PBEsol gives Cu3Au-type CrPt3 (biaxial ε_∥ = -3%, (110) plane) a ρ_calc of 18.89 g/cm³, a ⟨d_NN⟩ of 2.648 Å, a d_min(Pt–first shell) of 2.648 Å, a d_max from Pt to its first coordination shell of 2.826 Å and a strain along the (110) plane normal of 3.527 %.